* low-cristobalite SiO2 (101) facet terminated by single silanols at 4.9/nm², C atom (in a molecule with no bond to the surface; bonded to 2 H, O and C; one of 3 alike) of intact adsorbed Sb(OEt)3, adsorption density 0.61 nm⁻²: r2SCAN on r2SCAN+rVV10 geometries C Bader charge (ground state) 0.46 e, full span of initial-state C 1s XPS shifts within the set of like atoms (highest − lowest) 0.10 eV
* pristine tantalum (110) substrate, C atom (in C2H4; bonded to 2 H and C, and to 2 Ta of the surface; one of 2 alike) of the adsorbed product of the step Et* → CH2=CH2* + H* (earlier: Et is adsorbed alone), adsorption density 0.81 nm⁻²: r2SCAN on r2SCAN+rVV10 geometries (remark: the product may have lower forms) C Bader charge (ground state) -0.56 e, Bader charge on core-ionised C, counting the hole's positive charge -1.27 e, adsorbate's uptake of Bader electrons in response to core ionisation (overstates the charge transfer) 0.66, full span of initial-state C 1s XPS shifts within the set of like atoms (highest − lowest) 0.06 eV
* OH-terminated bixbyite In2O3(111) with a bridging OH density of 3.4 nm⁻², C atom (in C3H9Si; bonded to 3 H and Si; one of 3 alike) of reacted SiMe3Cl (split into C3H9Si (on O) and Cl (on In)), adsorption density 0.56 nm⁻²: r2SCAN on r2SCAN+rVV10 geometries (remark: other products may be lower) C Bader charge (ground state) -0.75 e, Bader charge on core-ionised C, counting the hole's positive charge -1.39 e, adsorbate's uptake of Bader electrons in response to core ionisation (overstates the charge transfer) 0.11, full span of initial-state C 1s XPS shifts within the set of like atoms (highest − lowest) 0.22 eV
* bare (100)-oriented germanium surface with asymmetric dimers in a primitive (2×2) pattern, C atom (in C4H10AlO; bonded to H, O and 2 C) of the adsorbed product of the step AlMe2(OiPr) → AlMe(OiPr)* + Me*, adsorption density 0.78 nm⁻²: r2SCAN on r2SCAN+rVV10 geometries (remark: the product may have lower forms) C Bader charge (ground state) 0.45 e
* clean RuAl(110), C atom (bonded to O and Co, and to Ru of the surface; one of 2 alike) of intact adsorbed dicobalt hexacarbonyl tert-butylacetylene, adsorption density 1.00 nm⁻²: r2SCAN on r2SCAN+rVV10 geometries (remark: partly dissociated, with a bond stretched by over 18%; at best metastable, as a reacted form is lower) C Bader charge (ground state) 0.65 e, Bader charge on core-ionised C, counting the hole's positive charge -0.04 e, adsorbate's uptake of Bader electrons in response to core ionisation (overstates the charge transfer) 1.06
* F/a-Al2O3 at 7.2 F atoms nm⁻², C atom (in CF; bonded to F, and to O and Al of the surface) of reacted CF2 (split into CF (on Al and O) and F (on Al)), adsorption density 0.90 nm⁻²: r2SCAN on r2SCAN+rVV10 geometries (remark: one small patch, and a learned potential made the glass; the surface is metastable, as it has a lower form; other products may be lower) C Bader charge (ground state) 1.18 e
* bare Ru(0001), C atom (bonded to 3 H and C, and to Ru of the surface) of intact adsorbed Hf(MeCp)2Me(OMe), coverage 0.63 per nm²: r2SCAN on r2SCAN+rVV10 geometries (remark: partly dissociated, with a bond stretched by over 18%; at best metastable, as a reacted form is lower) C Bader charge (ground state) -0.10 e, Bader charge on core-ionised C, counting the hole's positive charge -1.17 e, adsorbate's uptake of Bader electrons in response to core ionisation (overstates the charge transfer) 0.56
* pristine copper (111) substrate, C atom (bonded to 3 H and Al; one of 2 alike) of intact adsorbed AlMe2(OiPr), adsorption density 0.67 nm⁻²: r2SCAN on r2SCAN+rVV10 geometries C Bader charge (ground state) -0.73 e, Bader charge on core-ionised C, counting the hole's positive charge -1.36 e, adsorbate's uptake of Bader electrons in response to core ionisation (overstates the charge transfer) 0.40
* clean AlN(10-10), C atom (in C8H24N4Ta; bonded to 3 H and N; C-N 1.48 Å; one of 6 alike) of reacted Ta(NMe2)5 (split into C8H24N4Ta (on Al and N) and C2H6N (on Al)), adsorption density 0.59 nm⁻²: r2SCAN on r2SCAN+rVV10 geometries (remark: other products may be lower) C Bader charge (ground state) 0.29 e, Bader charge on core-ionised C, counting the hole's positive charge -0.81 e, adsorbate's uptake of Bader electrons in response to core ionisation (overstates the charge transfer) 0.16, full span of initial-state C 1s XPS shifts within the set of like atoms (highest − lowest) 0.35 eV
* pristine aluminum (111) substrate, C atom (in C11H10Co2O5; bonded to H, C and 2 Co) of the adsorbed product of the step CCTBA → CO* + C11H10Co2O5* (CCTBA dissociates at its Co-C bond), adsorption density 0.91 nm⁻²: r2SCAN on r2SCAN+rVV10 geometries (remark: the product may have lower forms) C Bader charge (ground state) -0.31 e
* diamond(111), with one H on each top C atom, C atom (in C3H9Si; bonded to 3 H and Si; one of 3 alike) of the adsorbed product of the step C-H* + SiMe3(NMe2) → C-SiMe3* + HNMe2, adsorption density 1.14 nm⁻²: r2SCAN on r2SCAN+rVV10 geometries (remark: the product may have lower forms) C Bader charge (ground state) -0.70 e, Bader charge on core-ionised C, counting the hole's positive charge -1.39 e, adsorbate's uptake of Bader electrons in response to core ionisation (overstates the charge transfer) 0.20
* a-HfO2 functionalized with OH at 6.7 groups/nm², C atom (in C4H10AlO; bonded to 3 H and Al) of the adsorbed product of the step O-H* + AlMe2(OiPr) → O-AlMe(OiPr)* + CH4, adsorption density 0.84 nm⁻²: r2SCAN on r2SCAN+rVV10 geometries (remark: one small patch, and a learned potential made the glass; the product may have lower forms) C Bader charge (ground state) -0.74 e, Bader charge on core-ionised C, counting the hole's positive charge -1.33 e, adsorbate's uptake of Bader electrons in response to core ionisation (overstates the charge transfer) 0.11
* bare Mo(110), C atom (bonded to O and 3 C; C-O 1.44 Å, C-C 1.53 Å; one of 3 alike) of intact adsorbed Hf(OtBu)4, coverage 0.65 per nm²: r2SCAN on r2SCAN+rVV10 geometries C Bader charge (ground state) 0.56 e, Bader charge on core-ionised C, counting the hole's positive charge -0.52 e, adsorbate's uptake of Bader electrons in response to core ionisation (overstates the charge transfer) 0.57, full span of initial-state C 1s XPS shifts within the set of like atoms (highest − lowest) 0.16 eV
* pristine cobalt (0001) substrate, C atom (in C11H10Co2O5; bonded to O and Co, and to Co of the surface) of the adsorbed product of the step CCTBA → CO* + C11H10Co2O5* (CCTBA dissociates at its Co-C bond), adsorption density 1.19 nm⁻²: r2SCAN on r2SCAN+rVV10 geometries (remark: the product may have lower forms) C Bader charge (ground state) 0.72 e, Bader charge on core-ionised C, counting the hole's positive charge 0.04 e, adsorbate's uptake of Bader electrons in response to core ionisation (overstates the charge transfer) 1.07
* hydroxylated m-ZrO2(-111) at a bridging OH coverage of 4.5 nm⁻², C atom (bonded to 2 C and 2 Co) of intact adsorbed dicobalt hexacarbonyl tert-butylacetylene, adsorption density 0.75 nm⁻²: r2SCAN on r2SCAN+rVV10 geometries (remark: at best metastable, as a reacted form is lower; less sure, as electrons probably drifted into a level that the hole pulls down) Bader charge on core-ionised C, counting the hole's positive charge -1.20 e, adsorbate's uptake of Bader electrons in response to core ionisation (overstates the charge transfer) 0.09
* bare 4H-SiC(11-20), C atom (bonded to 3 H and Si; one of 3 alike) of intact adsorbed SiMe3(NMe2), adsorption density 0.93 nm⁻²: r2SCAN on r2SCAN+rVV10 geometries (remark: at best metastable, as a reacted form is lower) C Bader charge (ground state) -0.76 e, Bader charge on core-ionised C, counting the hole's positive charge -1.42 e, adsorbate's uptake of Bader electrons in response to core ionisation (overstates the charge transfer) 0.12, full span of initial-state C 1s XPS shifts within the set of like atoms (highest − lowest) 0.30 eV
* pristine platinum (111) substrate, C atom (in C2H5; bonded to 3 H and C; one of 2 alike) of reacted AlEt3 (split into C2H5Al (on Pt) and 2 × C2H5 (on Pt)), adsorption density 0.94 nm⁻²: r2SCAN on r2SCAN+rVV10 geometries (remark: other products may be lower) C Bader charge (ground state) -0.02 e, Bader charge on core-ionised C, counting the hole's positive charge -1.12 e, adsorbate's uptake of Bader electrons in response to core ionisation (overstates the charge transfer) 0.53
* beta-Si3N4 (10-10) (clean surface), C atom (bonded to 3 H and Si; C-Si 1.83 Å; one of 2 alike) of intact adsorbed SiMe3Cl, adsorption density 0.76 nm⁻²: r2SCAN on r2SCAN+rVV10 geometries (remark: at best metastable, as a reacted form is lower) C Bader charge (ground state) -0.85 e, Bader charge on core-ionised C, counting the hole's positive charge -1.48 e, adsorbate's uptake of Bader electrons in response to core ionisation (overstates the charge transfer) 0.09, full span of initial-state C 1s XPS shifts within the set of like atoms (highest − lowest) 0.07 eV
* hydroxylated anatase TiO2(001), with 4.7 terminal OH per nm², C atom (in C2H7O3Ti; bonded to 3 H and O; one of 2 alike) of the adsorbed product of the step O-Ti(OMe)3* + H2O → O-Ti(OH)(OMe)2* + MeOH (earlier: Ti(OMe)4 monomer binds at O-H and loses OMe as MeOH), coverage 0.78 per nm²: r2SCAN on r2SCAN+rVV10 geometries (remark: the real surface's full reconstruction is left out; the product may have lower forms) C Bader charge (ground state) 0.50 e, Bader charge on core-ionised C, counting the hole's positive charge -0.54 e, adsorbate's uptake of Bader electrons in response to core ionisation (overstates the charge transfer) 0.19, full span of initial-state C 1s XPS shifts within the set of like atoms (highest − lowest) 0.32 eV
* clean GaN(10-10), C atom (in CH3; bonded to 3 H, and to Ga of the surface) of reacted Pt(MeCp)Me3 (split into C8H13Pt (on Ga and N) and CH3 (on Ga)), adsorption density 1.01 nm⁻²: r2SCAN on r2SCAN+rVV10 geometries (remark: other products may be lower) C Bader charge (ground state) -0.45 e, Bader charge on core-ionised C, counting the hole's positive charge -1.22 e, adsorbate's uptake of Bader electrons in response to core ionisation (overstates the charge transfer) 0.34
* Y2O3(111) (bixbyite, clean surface), C atom (in C2H5O; bonded to 2 H, O and C) of reacted EtOH (split into C2H5O (on Y) and H (on O)), adsorption density 0.52 nm⁻²: r2SCAN on r2SCAN+rVV10 geometries (remark: other products may be lower) C Bader charge (ground state) 0.61 e, Bader charge on core-ionised C, counting the hole's positive charge -0.53 e, adsorbate's uptake of Bader electrons in response to core ionisation (overstates the charge transfer) 0.14
* amorphous Si2N2O terminated with 1.7 NH2, 3.4 OH and 3.4 NH per nm², C atom (bonded to O and 2 C) of intact adsorbed hexafluoroacetylacetone (enol), adsorption density 0.85 nm⁻²: r2SCAN on r2SCAN+rVV10 geometries (remark: one small patch, and a learned potential made the glass; the surface is metastable, as it has a lower form; at best metastable, as a reacted form is lower) C Bader charge (ground state) 0.53 e, Bader charge on core-ionised C, counting the hole's positive charge -0.49 e, adsorbate's uptake of Bader electrons in response to core ionisation (overstates the charge transfer) 0.18
* a-Ta2O5 functionalized with OH at 4.7 groups/nm², C atom (in C8H26HfN4; bonded to 3 H and N; C-N 1.45 Å; one of 7 alike) of reacted Hf(NMe2)4 (turned into C8H26HfN4 (with H2 from the slab, on O)), adsorption density 0.79 nm⁻²: r2SCAN on r2SCAN+rVV10 geometries (remark: one small patch, and a learned potential made the glass; the surface is metastable, as it has a lower form; other products may be lower) C Bader charge (ground state) 0.47 e, Bader charge on core-ionised C, counting the hole's positive charge -0.76 e, adsorbate's uptake of Bader electrons in response to core ionisation (overstates the charge transfer) 0.11, full span of initial-state C 1s XPS shifts within the set of like atoms (highest − lowest) 0.51 eV
* CoSi2(111) without adsorbates, its outer trilayer consisting of one Co plane between two Si planes, C atom (bonded to 3 H and C) of intact adsorbed HNEtMe, adsorption density 0.91 nm⁻²: r2SCAN on r2SCAN+rVV10 geometries (remark: the hole is probably overscreened in this small cell) Bader charge on core-ionised C, counting the hole's positive charge -1.11 e, adsorbate's uptake of Bader electrons in response to core ionisation (overstates the charge transfer) 0.30